Simulation summary

AuCuRb2C4 (P4/mmm)
functional: DFT-r2SCAN
theoretical band gap E_g: 2.07 eV

TmLiSe2 (R-3m)
functional: DFT-HSE06
largest atomic spin magnetic moment: 1.960 μ_B

Fe2N (P-31m)
functional: DFT-HSE06
magnetic moment: 2.10 μ_B/atom
experimental value: Fe2N (ζ, Pbcn): saturation moment per atom = 0.033 μB (0 K)

W2Ir3Co3 (P-6m2), +0.75% biaxial strain in the (11-20) plane
functional: PET-OMat-S (machine-learned potential)
strain-induced change in total energy: 2.696 meV per atom
mean in-plane stress (negative in compression): 4.296 GPa